Calculated properties

DFT (PBEsol) gives Y-doped wurtzite GaN with Y on 33.3% of cation sites (0 GPa, Ga32Y16N48 quasirandom supercell, single configuration, one polar domain) (remark: not checked against measurements) a piezoelectric stress constant e33 of 1.91 C/m2, a piezoelectric stress constant e31 of -0.68 C/m2, a piezoelectric stress constant e15 of -0.36 C/m2 and an effective piezoelectric stress coefficient e31,f of a clamped film of -1.75 C/m2.

HSE06 hybrid DFT gives Ga-doped wurtzite Al0.75Sc0.25N with Ga on 16.7% of cation sites (0 GPa, Al28Sc12Ga8N48 quasirandom supercell, single configuration, one polar domain) (remark: not checked against measurements) a piezoelectric stress constant e33 of 2.02 C/m2, a piezoelectric stress constant e31 of -0.66 C/m2, a piezoelectric stress constant e15 of -0.27 C/m2 and an effective piezoelectric stress coefficient e31,f of a clamped film of -1.65 C/m2.

r²SCAN+rVV10 predicts that La–Al co-doped polar o-phase HfO2 (Pca2_1) with La on 6.25% and Al on 6.25% of cation sites, compensated by vacancies on 3.12% of O sites (cell and ions relaxed to zero stress, single Hf28La2Al2O62 SQS cell, single-domain state, 1 along the long axis, 3 along P measured from the fluorite phase) (remark: not checked against measurements; the polar phase is strongly distorted) has a piezoelectric stress constant e33 of -1.52 C/m2, a piezoelectric stress constant e31 of -1.10 C/m2, a piezoelectric stress constant e32 of -1.73 C/m2, a piezoelectric stress constant e15 of -0.15 C/m2 and a piezoelectric stress constant e24 of 0.73 C/m2.

r2SCAN meta-GGA gives polar orthorhombic (Pca21) ZrO2 with Al on 6.25% of the cation sites and compensating vacancies on 1.56% of the O sites ((001) thin film under -2% epitaxial strain, equal biaxial, one Zr30Al2O63 SQS supercell, single-domain, Cartesian 1 along the longest lattice vector of the polar cell, 3 along +P with fluorite as the zero of polarization) (remark: not checked against measurements; functionals disagree widely) a piezoelectric stress constant e33 of -0.85 C/m2.

HSE06 hybrid DFT predicts that ferroelectric HfO2 (space group Pca2_1) with aluminum on 12.5% of the cation sites filling contiguous a-normal cation layers in succession and compensated by vacancies on 3.12% of the oxygen sites (mechanically free, Hf28Al4O62 cell, monodomain, long axis as 1, polarization as 3, sign of P taken from the fluorite reference) (remark: not checked against measurements; the polar phase is strongly distorted) has a piezoelectric stress constant e33 of -2.74 C/m2, a piezoelectric stress constant e31 of -3.57 C/m2, a piezoelectric stress constant e32 of -1.89 C/m2, a piezoelectric stress constant e15 of -0.42 C/m2 and a piezoelectric stress constant e24 of 0.23 C/m2.

r2SCAN meta-GGA gives In-doped wurtzite Al0.67Sc0.33N with In on 12.5% of cation sites (0 GPa, Al26Sc16In6N48 quasirandom supercell, single configuration, one polar domain) (remark: not checked against measurements) a piezoelectric stress constant e33 of 2.24 C/m2, a piezoelectric stress constant e31 of -0.67 C/m2, a piezoelectric stress constant e15 of -0.25 C/m2 and an effective piezoelectric stress coefficient e31,f of a clamped film of -2.00 C/m2.

DFT-LDA predicts that sodium- and indium-codoped wurtzite ZnO, with 8.33% and 8.33% of cation sites occupied, respectively (0 GPa, Zn40Na4In4O48 quasirandom supercell, single configuration, one polar domain) (remark: not checked against measurements; the gap is narrow, which makes responses unsure) has a piezoelectric stress constant e33 of 1.40 C/m2, a piezoelectric stress constant e31 of -0.67 C/m2, a piezoelectric stress constant e15 of -0.53 C/m2 and an effective piezoelectric stress coefficient e31,f of a clamped film of -1.49 C/m2.

DFT (PBEsol) predicts that Ga-doped wurtzite Al0.67Sc0.33N with Ga on 8.33% of cation sites ((0001) film, +1% biaxial strain, one Al28Sc16Ga4N48 SQS, single-domain) (remark: not checked against measurements) has a piezoelectric stress constant e33 of 3.02 C/m2, a piezoelectric stress constant e31 of -0.75 C/m2, a piezoelectric stress constant e15 of -0.19 C/m2 and an effective piezoelectric stress coefficient e31,f of a clamped film of -3.12 C/m2.

HSE06 hybrid DFT gives polar orthorhombic Hf0.25Zr0.75O2 with Ge substituting for 6.25% of the cations (cell and ions relaxed to zero stress, single Zr23Hf7Ge2O64 SQS cell, single-domain state, 1 along the long axis, 3 along P measured from the fluorite phase) (remark: not checked against measurements) a piezoelectric stress constant e33 of -1.80 C/m2, a piezoelectric stress constant e31 of -2.84 C/m2, a piezoelectric stress constant e32 of -1.85 C/m2, a piezoelectric stress constant e15 of -0.57 C/m2 and a piezoelectric stress constant e24 of 0.86 C/m2.

r2SCAN meta-GGA predicts that polar orthorhombic (Pca21) Hf0.5Zr0.5O2 with Si on 6.25% of the cation sites (stress-free, one quasi-random Hf15Zr15Si2O64 cell, single domain, axis 1 the long one and 3 along the polarization as counted from fluorite) (remark: not checked against measurements) has a piezoelectric stress constant e33 of -1.98 C/m2, a piezoelectric stress constant e31 of -2.67 C/m2, a piezoelectric stress constant e32 of -1.71 C/m2, a piezoelectric stress constant e15 of -0.55 C/m2 and a piezoelectric stress constant e24 of 0.57 C/m2.

DFT-LDA gives Ga-doped wurtzite Al0.67Sc0.33N with Ga on 16.7% of cation sites ((0001) film, -3% biaxial strain, one Al24Sc16Ga8N48 SQS, single-domain) (remark: not checked against measurements) a piezoelectric stress constant e33 of 1.44 C/m2, a piezoelectric stress constant e31 of -0.79 C/m2, a piezoelectric stress constant e15 of -0.50 C/m2 and an effective piezoelectric stress coefficient e31,f of a clamped film of -1.51 C/m2.

DFT-LDA gives polar orthorhombic (Pca21) HfO2 with Y on 6.25% of the cation sites and compensating vacancies on 1.56% of the O sites ((111) film at +3% biaxial strain, one quasi-random Hf30Y2O63 cell, single domain, axis 1 the long one and 3 along the polarization as counted from fluorite) (remark: not checked against measurements; functionals disagree widely) a piezoelectric stress constant e33 of -1.62 C/m2.

r2SCAN meta-GGA gives wurtzite GaN with Zn on 16.7% of the cation sites and Ta on 8.33% of the cation sites (stress-free, one quasi-random Ga36Zn8Ta4N48 cell, single domain) (remark: not checked against measurements) a piezoelectric stress constant e33 of 0.82 C/m2, a piezoelectric stress constant e31 of -0.33 C/m2, a piezoelectric stress constant e15 of -0.22 C/m2 and an effective piezoelectric stress coefficient e31,f of a clamped film of -0.58 C/m2.

r2SCAN meta-GGA gives polar orthorhombic (Pca21) HfO2 with La on 6.25% of the cation sites and compensating vacancies on 1.56% of the O sites ((111) film at -3% biaxial strain, one quasi-random Hf30La2O63 cell, single domain, axis 1 the long one and 3 along the polarization as counted from fluorite) (remark: not checked against measurements) a piezoelectric stress constant e33 of -1.60 C/m2, a piezoelectric stress constant e31 of -1.30 C/m2, a piezoelectric stress constant e32 of -1.69 C/m2, a piezoelectric stress constant e15 of -0.10 C/m2 and a piezoelectric stress constant e24 of 0.75 C/m2.

r2SCAN meta-GGA gives Lu-doped wurtzite Al0.83Sc0.17N with Lu on 12.5% of cation sites (0 GPa, Al34Sc8Lu6N48 quasirandom supercell, single configuration, one polar domain) (remark: not checked against measurements) a piezoelectric stress constant e33 of 2.22 C/m2, a piezoelectric stress constant e31 of -0.71 C/m2, a piezoelectric stress constant e15 of -0.25 C/m2 and an effective piezoelectric stress coefficient e31,f of a clamped film of -1.93 C/m2.

r2SCAN meta-GGA predicts that calcium- and titanium-codoped wurtzite AlN, with 8.33% and 8.33% of cation sites occupied, respectively ((0001) film, +1% biaxial strain, one Al40Ca4Ti4N48 SQS, single-domain) (remark: not checked against measurements) has a piezoelectric stress constant e33 of 1.86 C/m2, a piezoelectric stress constant e31 of -0.47 C/m2, a piezoelectric stress constant e15 of -0.23 C/m2 and an effective piezoelectric stress coefficient e31,f of a clamped film of -1.24 C/m2.

r2SCAN meta-GGA gives wurtzite AlN with Ca on 16.7% of the cation sites and Ti on 16.7% of the cation sites ((0001) film at -2% biaxial strain, one quasi-random Al32Ca8Ti8N48 cell, single domain) (remark: not checked against measurements) a piezoelectric stress constant e33 of 1.04 C/m2, a piezoelectric stress constant e31 of -0.71 C/m2, a piezoelectric stress constant e15 of -0.41 C/m2 and an effective piezoelectric stress coefficient e31,f of a clamped film of -1.14 C/m2.

r²SCAN+rVV10 gives polar orthorhombic (Pca21) Hf0.5Zr0.5O2 with Y on 6.25% of the cation sites and compensating vacancies on 1.56% of the O sites ((111) film at +1% biaxial strain, one quasi-random Hf15Zr15Y2O63 cell, single domain, axis 1 the long one and 3 along the polarization as counted from fluorite) (remark: not checked against measurements) a piezoelectric stress constant e33 of -1.27 C/m2, a piezoelectric stress constant e31 of -1.57 C/m2, a piezoelectric stress constant e32 of -1.61 C/m2, a piezoelectric stress constant e15 of -0.23 C/m2 and a piezoelectric stress constant e24 of 0.66 C/m2.

r2SCAN meta-GGA gives polar orthorhombic (Pca21) HfO2 with Er on 6.25% of the cation sites and compensating vacancies on 1.56% of the O sites ((111) thin film under +2% epitaxial strain, equal biaxial, one Hf30Er2O63 SQS supercell, single-domain, Cartesian 1 along the longest lattice vector of the polar cell, 3 along +P with fluorite as the zero of polarization) (remark: not checked against measurements) a piezoelectric stress constant e33 of -1.47 C/m2, a piezoelectric stress constant e31 of -3.04 C/m2, a piezoelectric stress constant e32 of -1.88 C/m2, a piezoelectric stress constant e15 of -0.51 C/m2 and a piezoelectric stress constant e24 of 0.59 C/m2.

DFT-LDA gives polar orthorhombic (Pca21) HfO2 with Bi on 12.5% of the cation sites and compensating vacancies on 3.12% of the O sites (cell and ions relaxed to zero stress, single Hf28Bi4O62 SQS cell, single-domain state, 1 along the long axis, 3 along P measured from the fluorite phase) (remark: not checked against measurements) a piezoelectric stress constant e33 of -1.74 C/m2, a piezoelectric stress constant e31 of -1.78 C/m2, a piezoelectric stress constant e32 of -1.83 C/m2, a piezoelectric stress constant e15 of -0.62 C/m2 and a piezoelectric stress constant e24 of 0.66 C/m2.

HSE06 hybrid DFT gives Gd-doped wurtzite Ga0.75Sc0.25N with Gd on 8.33% of cation sites (0 GPa, Ga32Sc12Gd4N48 quasirandom supercell, single configuration, one polar domain) (remark: not checked against measurements) a piezoelectric stress constant e33 of 1.80 C/m2, a piezoelectric stress constant e31 of -0.52 C/m2, a piezoelectric stress constant e15 of -0.27 C/m2 and an effective piezoelectric stress coefficient e31,f of a clamped film of -1.44 C/m2.

DFT-LDA gives polar orthorhombic ZrO2 with Si substituting for 6.25% of the cations (cell and ions relaxed to zero stress, single Zr30Si2O64 SQS cell, single-domain state, 1 along the long axis, 3 along P measured from the fluorite phase) (remark: not checked against measurements) a piezoelectric stress constant e33 of -1.65 C/m2, a piezoelectric stress constant e31 of -1.15 C/m2, a piezoelectric stress constant e32 of -1.63 C/m2, a piezoelectric stress constant e15 of -0.17 C/m2 and a piezoelectric stress constant e24 of 0.98 C/m2.

r²SCAN+rVV10 gives B-doped wurtzite GaN with B on 4.17% of cation sites (0 GPa, Ga46B2N48 quasirandom supercell, single configuration, one polar domain) (remark: not checked against measurements) a piezoelectric stress constant e33 of 0.74 C/m2, a piezoelectric stress constant e31 of -0.42 C/m2, a piezoelectric stress constant e15 of -0.28 C/m2 and an effective piezoelectric stress coefficient e31,f of a clamped film of -0.60 C/m2.

r²SCAN+rVV10 gives Y–Ga co-doped polar o-phase Hf0.5Zr0.5O2 (Pca2_1) with Y on 6.25% and Ga on 6.25% of cation sites, compensated by vacancies on 3.12% of O sites (cell and ions relaxed to zero stress, single Hf14Zr14Y2Ga2O62 SQS cell, single-domain state, 1 along the long axis, 3 along P measured from the fluorite phase) (remark: not checked against measurements) a piezoelectric stress constant e33 of -1.10 C/m2, a piezoelectric stress constant e31 of -0.84 C/m2, a piezoelectric stress constant e32 of -1.72 C/m2, a piezoelectric stress constant e15 of 0.00 C/m2 and a piezoelectric stress constant e24 of 0.70 C/m2.

HSE06 hybrid DFT gives polar orthorhombic (Pca21) ZrO2 with Si on 3.12% of the cation sites and uncompensated vacancies on 1.56% of the O sites (stress-free, one quasi-random Zr31SiO63 cell, single domain, axis 1 the long one and 3 along the polarization as counted from fluorite) (remark: not checked against measurements) a piezoelectric stress constant e33 of -1.53 C/m2, a piezoelectric stress constant e31 of -1.79 C/m2, a piezoelectric stress constant e32 of -1.50 C/m2, a piezoelectric stress constant e15 of -0.33 C/m2 and a piezoelectric stress constant e24 of 0.90 C/m2.

DFT-LDA predicts that Lu-doped wurtzite AlN with Lu on 16.7% of cation sites ((0001) film, +3% biaxial strain, one Al40Lu8N48 SQS, single-domain) (remark: not checked against measurements) has a piezoelectric stress constant e33 of 2.84 C/m2, a piezoelectric stress constant e31 of -0.66 C/m2, a piezoelectric stress constant e15 of -0.15 C/m2 and an effective piezoelectric stress coefficient e31,f of a clamped film of -2.30 C/m2.

DFT (PBEsol) gives polar orthorhombic HfO2 with C substituting for 6.25% of the cations (cell and ions relaxed to zero stress, single Hf30C2O64 SQS cell, single-domain state, 1 along the long axis, 3 along P measured from the fluorite phase) (remark: not checked against measurements) a piezoelectric stress constant e33 of -0.69 C/m2, a piezoelectric stress constant e31 of -1.28 C/m2, a piezoelectric stress constant e32 of -1.08 C/m2, a piezoelectric stress constant e15 of -0.21 C/m2 and a piezoelectric stress constant e24 of 0.52 C/m2.

DFT (PBEsol) gives strontium- and hafnium-codoped wurtzite GaN, with 12.5% and 12.5% of cation sites occupied, respectively (0 GPa, Ga36Sr6Hf6N48 quasirandom supercell, single configuration, one polar domain) (remark: not checked against measurements) a piezoelectric stress constant e33 of 0.95 C/m2, a piezoelectric stress constant e31 of -0.42 C/m2, a piezoelectric stress constant e15 of -0.29 C/m2 and an effective piezoelectric stress coefficient e31,f of a clamped film of -0.81 C/m2.

r2SCAN meta-GGA predicts that polar orthorhombic (Pca21) ZrO2 with Ba on 3.12% of the cation sites and compensating vacancies on 1.56% of the O sites ((001) film at -3% biaxial strain, one quasi-random Zr31BaO63 cell, single domain, axis 1 the long one and 3 along the polarization as counted from fluorite) (remark: not checked against measurements; functionals disagree widely) has a piezoelectric stress constant e33 of -0.43 C/m2.

DFT (PBEsol) predicts that La-doped wurtzite AlN with La on 33.3% of cation sites ((0001) film, -3% biaxial strain, one Al32La16N48 SQS, single-domain) (remark: not checked against measurements; functionals disagree widely) has a piezoelectric stress constant e33 of 0.58 C/m2.

r2SCAN meta-GGA gives wurtzite AlN with Ca on 8.33% of the cation sites and Zr on 8.33% of the cation sites ((0001) film at -3% biaxial strain, one quasi-random Al40Ca4Zr4N48 cell, single domain) (remark: not checked against measurements) a piezoelectric stress constant e33 of 1.01 C/m2, a piezoelectric stress constant e31 of -0.75 C/m2, a piezoelectric stress constant e15 of -0.60 C/m2 and an effective piezoelectric stress coefficient e31,f of a clamped film of -1.09 C/m2.

r2SCAN meta-GGA predicts that Gd-doped wurtzite GaN with Gd on 50% of cation sites (0 GPa, Ga24Gd24N48 quasirandom supercell, single configuration, one polar domain) (remark: not checked against measurements) has a piezoelectric stress constant e33 of 2.14 C/m2, a piezoelectric stress constant e31 of -0.60 C/m2, a piezoelectric stress constant e15 of -0.12 C/m2 and an effective piezoelectric stress coefficient e31,f of a clamped film of -2.00 C/m2.